Calculations on Ti10FeSb5 [I422, tetragonal] with r²SCAN yield a bulk modulus K of 125 GPa.

With r²SCAN+U, we obtain for LaCoInO5 [P2_1/c, monoclinic] a V/N of 12 A^3/atom.

With r²SCAN+rVV10, we obtain for the (102) surface of NbMn2 [I4/mmm] an electron work function of 4.3 eV.

Calculations on Fe2Al2Si3 [P4_2/n, tetragonal] with r²SCAN yield a V/N of 14 A^3/atom.

Calculations on a (011) slab of Y3CuTe5 [Cmcm, orthorhombic] with r²SCAN yield a surface formation energy of 0.4 J m⁻².

Calculations on RhPdSn [Pnma] with r²SCAN+DMFT at 600 K with a fixed double counting yield a relative DMFT spectral weight of the magnetic ions at the poorer gap edge (taken as 0 for no gap or a gap set by a wide band) of 0.00 %.

Calculations on Y2FeS5 [I4/mmm, tetragonal] with r²SCAN+rVV10 yield a ρ_calc of 4.30 g/cc, a decomposition energy (negative if stable) of 321 meV per atom, a cohesive energy E_c of 5.03 eV atom⁻¹ and a DOS(E_F) of 0.36 per eV per atom.

With r²SCAN, we obtain for a (011) slab of Rb6As2TeSe3S4 [P-1, triclinic] a surface formation energy of 0.2 J m⁻².

Calculations on MnWSiS6 [I222, orthorhombic] with r²SCAN+rVV10 yield an enthalpy of formation of -0.6 eV atom⁻¹.

With r²SCAN+rVV10, we obtain for P2S7 [P2_1/c, monoclinic] a ρ_calc of 2.16 g/cc, a decomposition energy (negative if stable) of -10 meV per atom and a cohesive energy E_c of 3.35 eV atom⁻¹.

With HSE06 with spin-orbit coupling, we obtain for Bi2Sb2Te3 [R-3m, rhombohedral] a calculated band gap of 0.0 eV.

Calculations on La3Zr5Ta2 [Pm, monoclinic] with r²SCAN (remark: the magnetic order is undecided) yield a maximum atomic magnetic moment μ_max of 0.16 μB, a spontaneous magnetization of 0.00 T, a magnitude of the spin polarization at the Fermi level of 6 % and a magnetic energy difference ΔE = E_other − E_FM (lowest-energy other order) of 0.0 meV per magnetic atom.